Calculated properties

According to HSE06 hybrid DFT, an O interstitial in ZnO (charge +1, spin 1/2, about C1 symmetry, nucleus: Zn with 4 O at 1.91 to 2.07 Å, 2.07 Å from the atom with the most spin, mean of 2 alike) (remark: the isotropic part lacks core polarization) has a ⁶⁷Zn principal hyperfine coupling constant (smallest in magnitude) of -4.15 MHz, a ⁶⁷Zn HFC tensor eigenvalue of intermediate magnitude of -8.07 MHz and a largest-magnitude principal value of the ⁶⁷Zn hyperfine tensor of -9.10 MHz.